Simulation summary

- low-density a-InGaZnO4 model with ρ = 5.24 g·cm⁻³, O atom (neighbours Zn at 1.90 Å (which has 4 O), In at 2.08 Å (4 O), Zn at 2.16 Å (4 O), In at 2.23 Å (5 O); 3.98 Å from the defect) at an O vacancy (charge +2; the missing O was bonded to 3 In and 1 Zn; nearest metals In at 2.4 Å, In at 2.6 Å, Zn at 2.8 Å, In at 3.2 Å and Zn at 3.3 Å): HSE06 ΔSCF on r2SCAN geometries (remark: not checked against measurements; a learned potential made the glass; includes a lasting rearrangement of the glass; without the cell's charged background, about 0.2 eV higher per unit of positive charge) ΔBE(O 1s) relative to the O mean in the defect-free film -0.13 eV
- α-cristobalite SiO2 (101) with a trimethylsiloxy grafting density of 2.4 nm⁻² and a surface OH density of 2.4 nm⁻², O atom (bonded to C and Si of the surface; accepting an H bond from O) of reacted atomic O (turned into CH3O (with CH3 from the slab, on Si)), coverage 0.61 per nm²: r2SCAN ΔSCF on r2SCAN+rVV10 geometries (remark: not checked against measurements; one of several forms of this termination; other products may be lower) O 1s CLS relative to O coordinated to 2 H in an isolated H2O molecule -2.53 eV, initial-state contribution to the O 1s core-level shift relative to O bonded to 2 H in gas-phase H2O 0.12 eV, screening contribution to the O 1s binding energy shift with respect to O bound to 2 H atoms in gaseous H2O -2.65 eV
- In2O3 in the amorphous phase, random atom, defect-free: r2SCAN ΔSCF (remark: not checked against measurements; a learned potential made the glass) O 1s chemical shift with respect to the average O 1s binding energy in the defect-free film, highest of 32 sites 0.77 eV, 1-sigma scatter of the oxygen 1s core-electron binding energy shift (ΔCEBE) across 32 sites 0.33 eV, mean shift in O 1s core-electron binding energy (ΔCEBE) across the 13 sites whose first coordination shell is 3 In, measured from the O average in the defect-free film -0.26 eV, mean shift in O 1s core-electron binding energy (ΔCEBE) across the 19 sites whose first coordination shell is 4 In, measured from the O average in the defect-free film 0.21 eV
- amorphous HfO2 with a surface OH density of 6.7 nm⁻², O atom (in CH2O; bonded to C, and to 2 Hf of the surface) of reacted HCHO (turned into CH3O2 (with OH from the slab, on Hf)), coverage 0.84 per nm²: r2SCAN ΔSCF on r2SCAN+rVV10 geometries (remark: not checked against measurements; one small patch, and a learned potential made the glass; other products may be lower) O 1s binding energy shift relative to O bonded to C in gas-phase HCHO -3.71 eV, ΔBE_initial(O 1s) vs. O bonded to C in HCHO(g) -0.99 eV, O 1s final-state shift (screening part only) vs. C-bonded O in HCHO(g) -2.72 eV
- bilayer of a-Al2O3 on top of a-InGaZnO4, O atom (bonded to 1 Ga at 1.92 Å, 1 Zn at 2.10 Å and 2 In at 2.15 to 2.29 Å; 6.9 Å into the amorphous InGaZnO4 from the interface) in a stack: r2SCAN ΔSCF on HSE06 geometries (remark: atoms' shifts narrowly missed their lab check; one small model of the interface) ΔBE(O 1s) vs. the amorphous InGaZnO4 interior mean -0.06 eV
- amorphous Al2O3 with a surface OH density of 7.2 nm⁻², O atom (bonded to C, and to Al of the surface) of intact adsorbed CoCp(CO)2, coverage 0.90 per nm²: r2SCAN ΔSCF on r2SCAN+rVV10 geometries (remark: not checked against measurements; one small patch, and a learned potential made the glass; the surface is metastable, as it has a lower form) core-level O 1s binding-energy shift (relative to O bonded to C in gaseous CoCp(CO)2) 0.19 eV, initial-state part of the O 1s shift (relative to O bonded to C in gaseous CoCp(CO)2) 1.08 eV, final-state (screening) part of the O 1s shift (relative to O bonded to C in gaseous CoCp(CO)2) -0.89 eV
- a-InGaZnO (In:Ga:Zn = 2:1:2), O atom (neighbours Ga at 1.80 Å (which has 4 O), Zn at 1.91 Å (4 O), Zn at 1.94 Å (4 O); 3.54 Å from the defect) at an O vacancy (charge +2; the missing O was bonded to 1 In and 3 Zn; nearest metals Zn at 1.8 Å, Zn at 2.7 Å, In at 3.1 Å, Zn at 3.5 Å and Ga at 3.6 Å): r2SCAN ΔSCF (remark: not checked against measurements; a learned potential made the glass; includes a lasting rearrangement of the glass; without the cell's charged background, about 0.2 eV higher per unit of positive charge) ΔBE(O 1s) relative to the O mean in the defect-free film -0.07 eV
- Ru(0001)-(2×2) with 0.25 ML of O in hcp sites, O atom (in CO; bonded to C) of reacted Cr(CO)6 (split into C5CrO5 (on Ru) and CO (on Ru)), coverage 0.99 per nm²: RPBE ΔSCF on r2SCAN+rVV10 geometries (remark: not checked against measurements; other products may be lower) O 1s CLS vs. C-bonded O in gas-phase Cr(CO)6 (WF of the adsorbate-free surface added) -2.96 eV
- amorphous indium-gallium oxide (2:1 In:Ga), O atom (of a hydroxyl; neighbours Ga at 1.98 Å (which has 5 O), Ga at 2.10 Å (5 O), In at 2.14 Å (6 O); H at 1.005 Å; 1.01 Å from the defect) at interstitial H (charge +1; as a hydroxyl; nearest metals Ga at 2.5 Å, Ga at 2.6 Å, In at 2.7 Å, In at 2.8 Å and In at 2.9 Å): HSE06 ΔSCF on r2SCAN geometries (remark: a learned potential made the glass; without the cell's charged background, about 0.2 eV higher per unit of positive charge) ΔBE(O 1s) relative to the O mean in the defect-free film 1.52 eV
- hydroxylated (111)-oriented MgO slab with 13.1 bridged OH groups per nm², O atom (in CH3O3S; bonded to S; accepting an H bond from O; one of 2 alike) of the adsorbed product of the step OH* + MeSO3H → O3SMe* + H2O, coverage 1.09 per nm²: PBEsol ΔSCF on r2SCAN+rVV10 geometries (remark: not checked against measurements; the product may have lower forms) O 1s core-level shift vs. S-bonded O in gaseous MeSO3H -3.25 eV
- bare, unpassivated (001) surface of the C54 polymorph of TiSi2, O atom (bonded to Si and Ti of the surface) of adsorbed atomic O, coverage 0.64 per nm²: PBEsol ΔSCF on r2SCAN+rVV10 geometries (remark: not checked against measurements; the thin slab distorts; the surface is metastable, as it has a lower form) ΔE_B(O 1s) relative to O bound to 2 H in H2O(g), with the adsorbate-free work function φ added to the Fermi-referenced E_B -5.98 eV
- amorphous In-Ga-Zn oxide (In:Ga:Zn = 4:2:3), O atom (neighbours Zn at 1.98 Å (which has 4 O), Zn at 2.03 Å (4 O), In at 2.15 Å (5 O), In at 2.28 Å (4 O); 2.82 Å from the defect) at an O vacancy (charge 0; the missing O was bonded to 2 In and 2 Zn; nearest metals In at 2.1 Å, Zn at 2.1 Å, Zn at 2.6 Å, In at 3.2 Å and In at 3.5 Å): HSE06 ΔSCF on r2SCAN geometries (remark: not checked against measurements; a learned potential made the glass; it may ionize in a larger cell; includes a lasting rearrangement of the glass) ΔBE(O 1s) relative to the O mean in the defect-free film -0.22 eV
- bare (110) face of NiAl, O atom (bonded to 2 Al and Ni of the surface) of adsorbed atomic O, coverage 1.08 per nm²: r2SCAN ΔSCF on r2SCAN+rVV10 geometries (remark: not checked against measurements) ΔE_B(O 1s) relative to O bound to 2 H in H2O(g), with the adsorbate-free work function φ added to the Fermi-referenced E_B -5.37 eV, initial-state O 1s binding energy shift (vs. O bound to 2 H in gaseous H2O, work function of the adsorbate-free surface added) 0.23 eV, screening contribution ΔE_scr to the O 1s XPS shift from O with 2 H nearest neighbours in H2O vapour, after adding the surface's pre-adsorption work function -5.60 eV
- a-InGaZnO (In:Ga:Zn = 1:3:6), O atom (neighbours Ga at 1.81 Å (which has 4 O), Zn at 1.88 Å (4 O), Zn at 1.91 Å (4 O); 2.96 Å from the defect) at an O vacancy (charge +2; the missing O was bonded to 1 Ga and 3 Zn; nearest metals Zn at 2.0 Å, Zn at 2.5 Å, Zn at 2.7 Å, Ga at 2.8 Å and Ga at 3.1 Å): r2SCAN ΔSCF (remark: not checked against measurements; a learned potential made the glass; includes a lasting rearrangement of the glass; without the cell's charged background, about 0.2 eV higher per unit of positive charge) ΔBE(O 1s) relative to the O mean in the defect-free film -0.41 eV
- interface model of monoclinic HfO2(001) on a-SiO2, O atom (bonded to 1 Si at 1.64 Å and 2 Hf at 2.15 to 2.23 Å; 2.2 Å from the defect's centre; 0.1 Å into the amorphous SiO2 from the interface) at an O vacancy with added 2 H (charge 0; 0.3 Å into the amorphous SiO2 from the interface) in a stack: r2SCAN ΔSCF on HSE06 geometries (remark: atoms' shifts narrowly missed their lab check; one small model of the interface; atoms move off their sites; includes this model's interface dipole) O 1s BE shift vs. the mean BE inside defect-free m-HfO2 0.86 eV
- bilayer of a-HfO2 on top of a-InGa3Zn2O8, O atom (bonded to 1 Ga at 1.90 Å and 2 Hf at 2.01 to 2.05 Å; 0.7 Å into the amorphous HfO2 from the interface) in a stack: r2SCAN ΔSCF on HSE06 geometries (remark: atoms' shifts narrowly missed their lab check; one small model of the interface; includes this model's interface dipole) ΔBE(O 1s) vs. the amorphous InGa3Zn2O8 interior mean 0.10 eV